Simulation summary

DFT-HSE06 predicts that monoclinic NaAg2SnF8 in P2/m, no. 10 has a maximum magnitude of the atomic-sphere moment μ(Ag) of 0.31 μB and a maximum magnitude of the atomic-sphere moment μ(F) of 0.15 μB.